According to r2SCAN, the (11-20) surface of Cs3Y2(NH2)9 (R-3c) (ending in 2 H over 2 H and 2 Cs) has a surface energy per unit area of 0.11 J/m^2.
According to r2SCAN, the CsCl-type LiHg (111) surface (Pm-3m, No. 221) (terminated by a half-occupied layer of Hg over Li) has a surface energy per unit area of 0.66 J/m^2.
According to r²SCAN+rVV10, the Cu3NbTe3Se (11-20) surface (R3m, No. 160) (terminated by a half-occupied layer of Cu2Te2 over CuNbTeSe) has a surface energy per unit area of 0.70 J/m^2.
At the r²SCAN+rVV10 level, the Mg4Te3Se (114) surface (P-4m2, No. 115) (terminated by Mg4Te3Se over Mg4Te3Se) shows a surface energy per unit area of 0.49 J/m^2.
At the r²SCAN+rVV10 level, the TiTe4 (110) surface (P4/mcc, No. 124) (terminated by Te over Te and Ti) shows a surface energy per unit area of 0.30 J/m^2.
According to r2SCAN, the (001) surface of BeGeAsP (I212121) (ending in half a plane of As over BeGe) has a surface energy per unit area of 1.09 J/m^2.
At the r²SCAN+rVV10 level, the SnBrCl (101) surface (Pnma, No. 62) (terminated by 2 Br over Sn) shows a surface energy per unit area of 0.19 J/m^2.
At the r2SCAN level, the Dion–Jacobson CsBiNb2O7 (210) surface (terminated by a half-occupied layer of O over NbO2) shows a surface energy per unit area of 0.70 J/m^2.
At the r2SCAN level, the ZnScRhO4 (011) surface (Imma, No. 74) (terminated by a half-occupied layer of Sc over Zn) shows a surface energy per unit area of 1.69 J/m^2.
At the r²SCAN+rVV10 level, the Y4N3 (01-111) surface (R-3m, No. 166) (terminated by Y over N) shows a surface energy per unit area of 1.35 J/m^2.
At the r2SCAN level, the Sc5Te2 (001) surface (Cmcm, No. 63) (terminated by Sc5Te2 over Sc5Te2) shows a surface energy per unit area of 0.89 J/m^2.
According to r2SCAN, the SrRh2O4 (010) surface (Pmmn, No. 59) (terminated by a half-occupied layer of Sr over 2 O) has a surface energy per unit area of 1.19 J/m^2.